As on C's site next to Be on C's site in C in Fd-3m (charge -1) was studied in r²SCAN (remark: such values missed their lab check; one k-point can split like atoms by about 0.3 eV), where its initial-state C 1s binding-energy shift from the perfect crystal (mean over 3 atoms 1.9 Å from the defect's centre) equals -3.17 eV, its initial-state C 1s binding-energy shift from the perfect crystal (mean over 3 atoms 2.3 Å from the defect's centre) equals -1.19 eV, its initial-state C 1s binding-energy shift from the perfect crystal (mean over 5 atoms 2.6 Å from the defect's centre) equals -0.96 eV and its initial-state C 1s binding-energy shift from the perfect crystal (mean over 3 atoms 3.0 Å from the defect's centre) equals -1.02 eV.